| Compound | Space group | Method | Result |
|---|---|---|---|
| NbHfO3N | P2_1 | r2SCAN | incompressibility 224 GPa |
| Ge3TeSe2 | P3m1 | G0W0 from r²SCAN (with r²SCAN's spin-orbit coupling added) | calculated minimum direct band gap (G0W0+SOC) 0.78 eV; calculated G0W0+SOC direct–fundamental gap difference 0.19 eV |